Simulation summary

Tl₃BrCl₂ (space group No. 71) by r2SCAN+rVV10 shifted to the HSE06 gap -> refractive index along the a axis at 589 nm 2.24, refractive index along the b axis at 589 nm 2.25, refractive index for 589 nm light polarised parallel to the c-axis 2.24